Computed values

Calculations on a carbon atom occupying an aluminum lattice site in AlN (aluminum nitride) (charge 0, spin 1/2, about Cs symmetry, nucleus: Al with 4 N at 1.85 to 1.99 Å, 3.06 Å from the atom with the most spin, mean of 2 alike) with r2SCAN on HSE06 geometries yield a ²⁷Al nuclear quadrupole coupling constant (NQCC) of 6.83 MHz and a net unpaired spin inside the atomic Voronoi polyhedron of 0.012 electrons.